Calculated properties

According to WC, Ba2LaRuO6 (space group P-1, No. 2) (remark: doubtful: the gap is so narrow that the bands may be crossed or inverted) has a calculated band gap Eg of 0.08 eV.